Calculated properties

one Sc atom on free-standing monolayer 1T-PtSe2 with one Pt vacancy by RPBE on r2SCAN+rVV10 geometries (remark: not checked against measurements; may not be converged; the atom pulls one of the sheet's from its place; from below, a trap on the path costs more to leave; leaving the opening costs more) => Ea for penetration of the sheet from above, from the landing site 3.97 eV, Ea for penetration of the sheet from below, from the landing site 0.14 eV
single Zr adatom on free-standing graphene containing a reconstructed V2(555-777) divacancy by r2SCAN+rVV10 (remark: not checked against measurements; a trap on the path costs more to leave; assumes that the spin changes freely) => cross-layer diffusion barrier starting at the landing site 4.16 eV
one F atom on freestanding h-BN monolayer with a V_B defect having its 3 rim sites occupied by substitutional O by r2SCAN+rVV10 (remark: r2SCAN+rVV10 missed the one such barrier measured; bonds of the sheet break open) => barrier height for translocation through the sheet starting from where it lands 1.77 eV, TS energy for crossing the sheet (free-atom reference) 0.04 eV, ETS for penetration relative to ½ F2 0.88 eV, transition-state energy for passing through, relative to an adatom on the pristine sheet 1.67 eV
one O atom on free-standing monolayer h-BN with a four-atom hole (one N and its three neighbours) whose 6 rim atoms are replaced by O by RPBE-D3(0) on r2SCAN+rVV10 geometries (remark: r2SCAN+rVV10 missed the one such barrier measured; the top is that of leaving the landing site, not of the opening itself; assumes that the spin changes freely; changing places with one of the sheet's atoms may be far easier; partly strain, at r2SCAN+rVV10's lattice constant) => barrier height for translocation through the sheet starting from where it lands 1.95 eV
Ta adatom on freestanding pristine 1H-WSe2 monolayer, biaxially stretched by 4% by rev-vdW-DF2 on r2SCAN+rVV10 geometries (remark: not checked against measurements; may not be converged; a trap on the path costs more to leave) => cross-layer diffusion barrier starting at the landing site 0.83 eV
one Re atom on suspended single-layer h-BN with a 21.8° tilt GB made of 5-7 rings, N-N bonded by rev-vdW-DF2 on r2SCAN+rVV10 geometries (remark: not checked against measurements; the saddle is unconfirmed; a trap on the path costs more to leave; from below, a trap on the path costs more to leave; assumes that the spin changes freely) => Ea for penetration of the sheet from above, from the landing site 0.84 eV, Ea for penetration of the sheet from below, from the landing site 0.65 eV